Calculated properties

cesium chromium fluoride (CsCr<sub>2</sub>F<sub>5</sub>) (space group Cmmm, orthorhombic); r2SCAN+U; net magnetization: 0.00 μB/atom
Hg(SCN)Cl (space group Pnma); r2SCAN+D4; net magnetization: 0.00 μB/atom
LiBe<sub>2</sub>(BO<sub>3</sub>)F<sub>2</sub> (space group P2<sub>1</sub>, monoclinic); r²SCAN; net magnetization: 0.00 μB/atom
Be<sub>2</sub>AlSbO<sub>6</sub> (space group C2, monoclinic); r²SCAN; net magnetization: 0.00 μB/atom
Y-Ni compound Y<sub>2</sub>Ni<sub>3</sub> (space group Cmce, orthorhombic); r²SCAN; net magnetization: 0.00 μB/atom
K3YIr2O9 (space group P63/mmc); HSE06; net magnetization: 0.00 μB/atom
MgMn4BeAs4 (space group I-42m); r²SCAN; net magnetization: 0.00 μB/atom
iron carbide (Fe<sub>2</sub>C) (space group P4<sub>2</sub>/mnm, tetragonal); PBE; net magnetization: 1.04 μB/atom [observed: Fe2C (χ, C2/c): saturation moment per atom 1.17 μB]